Calculated properties

Q: What does HSE06 on r²SCAN geometries give for an O atom (bonded to 1 Ga and 3 Zn; 3.94 Å from the defect) at an O vacancy holding one H (charge +1; as H on metal; the missing O was bonded to 1 In, 1 Ga and 1 Zn; nearest metals Ga at 1.7 Å, Zn at 2.0 Å, In at 2.3 Å, Ga at 2.8 Å and Ga at 3.3 Å) in InGaZnO4 in a low-density amorphous state at 5.53 g/cm³ (remark: such values missed their lab check; a learned potential made the glass; includes a lasting rearrangement of the glass)?
A: The quadrupole coupling C_Q of ¹⁷O is -4.16 MHz.